Computed values

GaN/In₀.₁₈₇₅Al₀.₁₈₇₅Ga₀.₆₂₅N interface, strained to GaN (101̄0); HSE06 + spin-orbit coupling; conduction band offset (In₀.₁₈₇₅Al₀.₁₈₇₅Ga₀.₆₂₅N relative to GaN) -0.259 eV; theoretical band gap E_g of GaN 3.222 eV; theoretical band gap E_g of In₀.₁₈₇₅Al₀.₁₈₇₅Ga₀.₆₂₅N 2.969 eV
film of a-Al₀.₅Si₀.₅O₁.₂₇N₀.₃₂ on 1L MoSe₂; dielectric-dependent PBE0 (remark: a learned potential made the glass; this method failed its lab check); theoretical band-gap energy of the gate insulator 6.892 eV
TiO₂ (110) [P4₂/mnm]/hexagonal Si₃N₄ (112̄0) heterojunction; r2SCAN+rVV10 with HSE06 band edges; valence band offset (TiO₂ relative to Si₃N₄) 0.51 eV; conduction band offset (TiO₂ relative to Si₃N₄) -1.91 eV
Sm (0001) on a CdTe (110) substrate; r2SCAN+rVV10 (remark: this method failed a lab check: work of separation); work of separation W_sep 1.73 J/m2
Pmn21 Te2SO7(110) on Pnma Sn2S3(001); r2SCAN+rVV10; work of separation W_sep 0.26 J/m2; minimum atom–atom distance between film and substrate 2.42 Å; interface dipole potential step ΔV 0.10 eV
TmAu (110) on an Y₃Al₅O₁₂ (110) substrate; r2SCAN+rVV10; minimum atom–atom distance between film and substrate 2.09 Å
P-3m1 PtSe2(0001) on Im-3m Cr(111); r2SCAN+rVV10; work of separation W_sep 1.81 J/m2; minimum atom–atom distance between film and substrate 2.37 Å; contact potential difference (CPD) 1.20 eV
Mg₂PN₃ (100) on a hexagonal MoS₂ (0001) substrate; r2SCAN+rVV10; work of separation W_sep 0.49 J/m2; minimum atom–atom distance between film and substrate 2.74 Å; interface dipole potential step ΔV -0.81 eV